Crystal, Case, Functional, Remark, Result
"amorphous HfO2 with 6.7 OH per nm², carrying the product of O-H* + Ru(C6H6)(chd) → O-Ru(C6H6)(chd·H)*", "reaction Ru(C6H6)(chd·H)* + H2 → RuH(C6H6)* + chd·H2, 1.19 nm² cell", r²SCAN+rVV10, not checked against measurements; one patch of a glass that a learned potential made; other bonds change too, "reaction energy with the products still adsorbed, referenced to the separated reactants 0.22 eV; net reaction energy with reactants and products at infinite separation 0.72 eV; product desorption energy 0.50 eV"
OCH3-terminated α-cristobalite SiO2(101) (4.9 OCH3/nm²), "reaction OMe* + MoOCl4 → MoOCl4(OMe)* (bound by one of its O in the place of that OMe), lateral cell area: 1.63 nm²", optB88-vdW//r²SCAN+rVV10, not checked against measurements, "reaction energy with the products still adsorbed, referenced to the separated reactants -0.60 eV"